HSE06 predicts that a sulfur–silicon defect pair (S_O–Si_Hf) in m-hafnium oxide (charge +1, spin 1/2, on the O site with 4 Hf at a mean 2.20 Å, about C1 symmetry, nucleus: O with 3 Hf at 2.03 to 2.15 Å, 3.14 Å from the atom with the most spin) (remark: this charge is never the stable one) has a net p spin on the atom (in its PAW sphere) of 0.019 electrons. HSE06 predicts that N on O's site next to N on O's site in rutile GeO2 in P42/mnm (charge 0, spin 1, about C2h symmetry, nucleus: N with 3 Ge at 1.91 to 1.94 Å, part of the defect and with the most spin, mean of 2 alike) has a net p spin on the atom (in its PAW sphere) of 0.586 electrons. HSE06 predicts that Co on Ga's site in wurtzite GaN in P63mc (charge +1, spin 5/2, about C3v symmetry, nucleus: N with 1 Co at 1.91 Å and 3 Ga at 1.98 to 1.99 Å, 1.91 Å from the atom with the most spin, mean of 3 alike) has a net p spin on the atom (in its PAW sphere) of 0.248 electrons. HSE06 predicts that O on N's site next to S on N's site in BN in F-43m (charge +1, spin 1/2, about Cs symmetry, nucleus: N with 4 B at 1.55 to 1.57 Å, 3.68 Å from the atom with the most spin, mean of 2 alike) (remark: this charge is never the stable one) has a net p spin on the atom (in its PAW sphere) of 0.004 electrons. HSE06 predicts that Ti on Ga's site next to Zn on Ga's site in beta-Ga2O3 in C2/m (charge +1, spin 1/2, on the Ga site with 4 O at a mean 1.84 Å and the Ga site with 6 O at a mean 2.00 Å, about C1 symmetry, nucleus: O with 3 Ga at 1.87 to 2.01 Å, 2.43 Å from the atom with the most spin) has a net p spin on the atom (in its PAW sphere) of 0.192 electrons. HSE06 gives a germanium–tantalum defect pair (Ge_Zr–Ta_Zr) in monoclinic zirconia in P2_1/c, monoclinic (charge 0, spin 1/2, about C1 symmetry, nucleus: O with 3 Zr at 2.09 to 2.18 Å, 2.54 Å from the atom with the most spin) (remark: this charge is never the stable one) a net p spin on the atom (in its PAW sphere) of 0.026 electrons. HSE06 predicts that aluminum-site potassium (K_Al) in wurtzite aluminum nitride (charge +1, spin 3/2, about C3v symmetry, nucleus: N with 4 Al at 1.90 to 1.97 Å and 1 K at 2.92 Å, 3.19 Å from the atom with the most spin) (remark: a state with opposed spins is lower; the ground state is unsure) has a net p spin on the atom (in its PAW sphere) of 0.016 electrons. HSE06 gives Mg on Al's site next to Zn on Al's site in alpha-Al2O3 in R-3c (charge +1, spin 3/2, about C1 symmetry, nucleus: O with 2 Al at 1.85 to 1.93 Å, 1 Mg at 1.95 Å and 1 Zn at 1.98 Å, 4.2 Å from the atom with the most spin) a net p spin on the atom (in its PAW sphere) of 0.296 electrons.